Computed values

* tantalum(IV) carbide (TaC) in Fm-3m, cubic, isolated [110] nanowire with a diameter of 0.79 nm, made, 14 atoms/cell, cell formula Ta$_7$C$_7$: PBEsol on rescaled r2SCAN geometries (remark: functionals differ widely on its moments) N(E$_F$) 0.848 states/(eV atom)
* SiH2CH3 adsorbed on Si-terminated IrSi(011) (axes b < a < c) precovered with 2.5 CH2CHCH2 per nm², 1.57 nm² cell: RPBE//rev-vdW-DF2 (remark: the same calculation in rev-vdW-DF2 missed its lab check on clean surfaces) energy of formation from CH$_4$(g), SiH$_4$(g) and H$_2$(g) -0.22 eV, weakening of adsorption relative to the clean surface (positive if weaker) 0.35 eV
* amorphous GaZnO_x (Ga/Zn = 1/5), Ga atom (bonded to 4 O; 2.49 Å from the defect) at an O vacancy (charge +2; the missing O was bonded to 1 Ga and 3 Zn; nearest metals Zn at 1.8 Å, Zn at 2.1 Å, Zn at 2.3 Å, Ga at 2.5 Å and Zn at 3.2 Å): r2SCAN (remark: not checked against measurements; a learned potential made the glass; without the cell's charged background, about 0.2 eV higher per unit of positive charge; with the core hole its sign may differ) initial-state contribution to the Ga 1s binding energy shift from the average over Ga atoms in the defect-free film 0.21 eV, Ga 1s binding energy shift without final-state effects, relative to the same atom in the absence of the defect 0.32 eV
* α-cristobalite SiO$_2$(101) at a hydroxyl coverage of 4.9 nm⁻² (one OH per silanol Si), reaction O-SiMe2(OMe)* + H2O → O-SiMe2(OH)* + MeOH (co-reactant's ligand exchange; following O-H* + SiMe2(OMe)2 → O-SiMe2(OMe)* + MeOH; the grafted Si is bonded to one O of the surface), cell area 1.63 nm²: RPBE//r2SCAN+rVV10 (remark: not checked against measurements) ΔE$_{ads}$ of the pre-reaction complex (negative when bound) -0.42 eV, ΔE from infinitely separated reactants to infinitely separated products -0.10 eV, ΔE$_{rxn}$ from separated reactants to products still adsorbed on the surface -0.42 eV, desorption energy of the gas-phase product 0.32 eV
* O_i near the a-ZrO$_2$/a-Al$_2$O$_3$ interface, 1.5 Å into the amorphous Al2O3 from interface 1, bonded to 1 Al + 3 Zr at charge +2, bonded to 3 Al + 1 Zr at charge -2, Fermi level at the VBM of amorphous ZrO2, against O2 molecules: r2SCAN (remark: one site in one model; not checked against measurements) formation energy, charge state 0 0.30 eV
* amorphous Si2N2O with 1.7 NH2, 3.4 OH and 3.4 NH per nm², reaction NH2* + H2S → SH* + NH3 (surface group's replacement), 1.18 nm² cell: RPBE//r2SCAN+rVV10 (remark: not checked against measurements; a higher saddle may lie on the way; its edge-sharing tetrahedra may be unusually reactive; one patch of a glass that a learned potential made) activation energy from the adsorbed state 0.73 eV, transition state energy E$_{TS}$ referenced to the non-interacting reactants 0.73 eV
* the reaction NiCl2* + H* → NiCl* + HCl* on Ni-terminated δ-Ni2Si(100) (axes b < a < c) precovered with 11.5 H per nm², 1.05 nm² cell: RPBE//rev-vdW-DF2 (remark: this method puts whole depositions too far uphill; an adsorbed state may be short-lived) reaction energy for separately adsorbed reactants and products -0.24 eV
* amorphous In-Ga-Zn-O (In:Ga:Zn = 3:2:1), In atom (bonded to 5 O; to 6 O without the defect; 2.49 Å from the defect) at an O vacancy holding one H (charge +1; as H on metal; the missing O was bonded to 2 In and 2 Ga; nearest metals Ga at 1.8 Å, Ga at 2.1 Å, In at 2.5 Å, In at 2.6 Å and In at 3.6 Å): HSE06 on r2SCAN geometries (remark: such values missed their lab check, which had only other elements; a learned potential made the glass) ¹¹⁵In quadrupolar coupling constant C_Q -250 MHz
* freestanding (101)-oriented monoclinic Hf$_{0.5}$Zr$_{0.5}$O$_2$ (P21/c) thin film with a thickness of 8 cation layers, alternating Hf and Zr planes, 2 H$_2$O adsorbed per 41 Å² cell on each surface: r2SCAN on r2SCAN+rVV10 geometries (remark: the same calculation in r2SCAN+rVV10 missed its lab check) specific surface energy (mean of both faces, relative to the crystal and free H2O at 0 K) 0.3 J/m², binding energy per adsorbed H$_2$O relative to the pristine film (negative for favorable binding) -1.854 eV
* Re diffusion along the Σ5(210)[001] STGB in fcc Rh: r2SCAN (remark: this method missed its lab check; not relaxed in its magnetic state) E$_{seg}$ relative to the most stable bulk Rh site (negative = bound) -0.10 eV
* bixbyite scandium sesquioxide, Au$_\text{Sc}$, Wyckoff position 24d, coordinated by 6 O at an average distance of 2.12 Å: r2SCAN with HSE06 band edges (remark: a further charge may be stable) most positive thermodynamically stable charge state 2 e, q$_{min}$ (lowest stable charge state) -2 e
* gallium(III) antimonide (GaSb) in F-43m, cubic, H_i at the 90° Sb-core Shockley partial, Burgers vector 1/6⟨112⟩, line along ⟨110⟩, glide plane (111), core structure: glide set, with the double-period reconstruction, one defect per 17.3 Å of line: r2SCAN nearest-neighbor distance of H at the dislocation core, charge state -1 1.73 Å, Löwdin charge on H at the dislocation core in charge state -1 -0.10 e, core-centre distance of the minimum-energy site, charge -1 2.2 Å, ΔV/V (Voronoi) of its most favorable site in the clean core (q = -1) 3.0 %